Computed values

[rev-vdW-DF2] tetragonal InBi (indium monobismuthide) [P4/nmm, tetragonal]: ρ = 8.84 g/cm^3, DOS(E_F) = 0.22 per eV per atom
[hybrid DFT (HSE06)] trigonal Al1 Ca1 Ge1 H1 [P3m1, trigonal]: magnetic moment per atom = 0.0 μB per atom